DFT results

trigonal Ga5Al3TeSe7 in No. 156 ((0001)-plane biaxial strain: -1.5%) was studied in LC-ωPBE, where its calculated minimum direct band gap equals 5.947 eV.

triclinic SnGe2C3Si2 in No. 1 ((001)-plane biaxial strain: +1.2%) was studied in HSE06, where its longest Si bond length in the first coordination shell equals 1.984 Å and its out-of-plane strain ε⊥ for the (001) orientation equals -0.928 %.